1. a free-standing (011) film of 10 cation layers cut from polar orthorhombic (Pca21) ZrO2, polar axis c, bare, faces named by its polarization as cut: r²SCAN on r²SCAN+rVV10 geometries (remark: not checked against measurements) total energy of the corresponding bulk phase relative to the bulk m-phase (P21/c) 50.0 meV per cation
2. chlorine-covered silicon (001)-2×1 surface containing rebonded SB steps, reaction SiCl2(g) + Cl* → SiCl3* (insertion in a surface bond) at a surface Si atom that is rebonded to a step, periodic surface cell, 4.73 nm²: r²SCAN+rVV10 ZPE contribution to the surface reaction barrier Ea, referenced to the adsorbed reactant -0.02 eV, ΔE_ZPE of the TS with respect to the separated reactants 0.02 eV, zero-point vibrational contribution to ΔE_ads in the pre-reaction state 0.04 eV, zero-point correction to ΔE_rxn, from the separated reactants to the product 0.06 eV
3. reaction Ru(dmpd)* + O* → Ru* + CH3C(CH2)CHC(CH3)CH2O* on Ru(0001), dmpd: 2,4-dimethylpentadienyl: r²SCAN+rVV10//rev-vdW-DF2 (remark: the same calculation in rev-vdW-DF2 missed its lab check; the saddle is only one stage's, and another may be higher; DFT didn't follow the whole path; the saddle is mainly another motion than the bond's breaking) Ea relative to separately adsorbed reactants 2.49 eV
4. wurtzite AlN with Sc on 25% of the cation sites, (0001) film at +1% biaxial strain, one quasi-random Al36Sc12N48 cell, uniform polarization reversal through the layered hexagonal structure: DFT (LDA) (remark: the same calculation in r2SCAN+rVV10 missed its lab check; real films switch at far lower fields) intrinsic Ec from the steepest slope of the path (forward) 19.1 MV/cm, backward intrinsic coercive field (maximum-slope estimate from the switching path) 18.6 MV/cm